{"formula": "otherwise H-terminated Si(001)-(2×1)", "case": "reaction SbH3(g) → SbH2* + H* (dissociative adsorption) at the two atoms of one dimer (bare Ge and bare Ge), 2.36 nm² cell", "xc": "r²SCAN+rVV10", "length of the new Sb-Ge bond in the product [Å]": 2.65, "length of the new H-Ge bond in the product [Å]": 1.54}